Simulation summary

With r²SCAN, we obtain for the point defect W_Al in Al₃InAs₄ in P4̄3m (alloy with ordered site occupancies) a Bader charge of the W atom (defect charge +2) of 1.08 e, a Bader charge of the W atom (defect charge +1) of 1.02 e and a Bader charge of the W atom (defect charge 0) of 0.90 e.